Simulation summary

With ωB97X-D3(BJ), we obtain for an intermediate in the gas-phase ligand metathesis TaHCl4 + BH3 → TaH2Cl3 + BH2Cl (S = 0, new bonds formed and old bonds not yet broken) a S − ΣS(free reactants) at 298 K, 1 bar of -162.5 J/(mol K), a tantalum–boron interatomic distance for the additional bond joining the reactants of 2.31 Å, a Ta-B Mayer bond order (extra bond between the reactants) of 0.41, a tantalum–hydrogen interatomic distance for the additional bond joining the reactants of 1.99 Å, a Ta-H Mayer bond order (extra bond between the reactants) of 0.33 and a Hirshfeld fragment charge (first reactant) of 0.05 e.